1. tetragonal As8S16 [No. 75]: r2SCAN+D4 ΔEf 0.1 eV per atom